Calculated properties

We ran HISS on N at the O position (NO) in monoclinic zirconium oxide (at the O site with 3 Zr neighbors (average distance 2.09 Å), spin moment 1 μB in the +4 charge state and 0 μB in the +3 charge state, with the +4 charge state in a metastable structure) (remark: it has rearranged away from the named sites; one charge is never the lowest (negative U); the spin is unsure; the host also self-traps holes; such barriers missed their lab check, and real ones can be far lower) and found that its E_b,p (classical, CC diagram, q = +3 before capture) is 0.05 eV and its Marcus barrier for hole capture in charge state +3 is 0.05 eV.
We ran HISS on Ag at the Si position (AgSi) in β-carborundum (spin-polarized, total moment 2 μB at charge state +1 and 3 μB at charge state 0) (remark: such barriers missed their lab check, and real ones can be far lower) and found that its E_b,p (classical, CC diagram, q = 0 before capture) is 0.11 eV and its Marcus barrier for hole capture in charge state 0 is 0.09 eV.
We ran DFT-HSE06 on Ta at the Al position (TaAl) in sapphire (aluminium oxide) (spin-polarized, total moment 0 μB at charge state +2 and 1 μB at charge state +1) (remark: from an extrapolated curve; such barriers missed their lab check, and real ones can be far lower) and found that its classical barrier to electron trapping by the defect in charge state +2, from configuration-coordinate curves is 1.39 eV.
We ran DFT-r2SCAN on the Ni-Ga pair (Niᵢ–Ga_Si) in Si (elemental silicon) (spin-polarized, total moment 1 μB at charge state 0 and 0 μB at charge state -1) (remark: such barriers missed their lab check, and real ones can be far lower) and found that its classical barrier to electron trapping by the defect in charge state 0, from configuration-coordinate curves is 0.46 eV, its activation barrier for capture of an electron at charge 0, Marcus model is 0.34 eV and its Marcus barrier for hole capture in charge state -1 is 0.26 eV.
When the H-Y pair (Hᵢ–Y_Zr) in ordered Hf₀.₅Zr₀.₅O₂ [Pc, No. 7] (spin magnetic moments of 1 and 0 μB in charge states -1 and -2, respectively, metastable in charge state -1) is calculated with DFT-r2SCAN (remark: one charge is never the lowest (negative U); from an extrapolated curve; such barriers missed their lab check, and real ones can be far lower), the classical barrier to electron trapping by the defect in charge state -1, from configuration-coordinate curves is 0.02 eV.